Computed values

| Crystal | Symmetry | Theory | Length of lattice vector a [Å] | c-axis length [Å] | Mass per unit volume [g cm⁻³] | Mean distance to the closest neighbouring atom [Å] | Shortest interatomic distance [Å] |
|---|---|---|---|---|---|---|---|
| SrMg<sub>2</sub>Y | P4/mmm | r²SCAN | 3.997 | 8.000 | 2.925 | 3.389 | 3.308 |